Calculated properties

Q: What does PBEsol on HSE06 geometries give for a substitutional F impurity at the O site in rutile TiO2 (P42/mnm, tetragonal) (charge 0, spin 1/2, about Cs symmetry, nucleus: Ti with 6 O at 1.91 to 2.03 Å, 3.54 Å from the atom with the most spin) (remark: hardly checked against measurements for such a metal; much of the isotropic part may be the PAW potential's error; the orbital term is left out, and may be large)?
A: The A_iso(⁴⁷Ti) is -1.41 MHz.